[rev-vdW-DF2] the reaction Ni(tmeda)(CH3)Cl* → Ni(tmeda)Cl* + CH3* on Al-terminated Ni2Al3(10-11), tmeda: tetramethylethylenediamine: breaking Ni-C bond distance at the TS = 3.40 Å, abs(ν_imag) at the TS, rigid slab = 145 1/cm, q_Bader(ads) at the TS = -2.93 e, zero-point energy contribution to the forward activation barrier = -0.04 eV
[rev-vdW-DF2] reaction Ni(CH2CHCH2)(Cp)* → Ni(CH2CHCH2)* + (Cp)* on Ni-terminated δ-Ni2Si(100) (axes b < a < c) precovered with 13.4 Si per nm², 1.05 nm² cell (remark: DFT didn't follow the whole path): breaking Ni-C bond distance at the TS = 2.10 Å, abs(ν_imag) at the TS, rigid slab = 36 1/cm, q_Bader(ads) at the TS = -0.97 e, zero-point energy contribution to the forward activation barrier = -0.06 eV
[rev-vdW-DF2] reaction Ni(CH2CHCH2)(Cp)* → Ni(Cp)* + CH2CHCH2* on Si-terminated NiSi2(111) precovered with 5.2 CH3 per nm², 1.15 nm² cell (remark: DFT didn't follow the whole path): breaking Ni-C bond distance at the TS = 2.14 Å, abs(ν_imag) at the TS, rigid slab = 43 1/cm, q_Bader(ads) at the TS = -0.85 e, zero-point energy contribution to the forward activation barrier = -0.08 eV
[rev-vdW-DF2] the reaction Ni(CO)4* → Ni(CO)3* + CO* on Ni/Si-terminated NiSi(111) precovered with 3.5 CH3 per nm², 1.16 nm² cell (remark: the layer rearranges into a higher form than its reference, and a lower one may exist): breaking Ni-C bond distance at the TS = 3.01 Å, abs(ν_imag) at the TS, rigid slab = 174 1/cm, q_Bader(ads) at the TS = -0.98 e, zero-point energy contribution to the forward activation barrier = -0.05 eV
[rev-vdW-DF2] reaction Ni(Me-amd)* → Ni* + Me-amd* on Al-terminated NiAl(100), Me-amd: N,N'-dimethylacetamidinate (remark: an earlier saddle may be higher): breaking Ni-C bond distance at the TS = 2.56 Å, abs(ν_imag) at the TS, rigid slab = 72 1/cm, q_Bader(ads) at the TS = -3.10 e, zero-point energy contribution to the forward activation barrier = -0.04 eV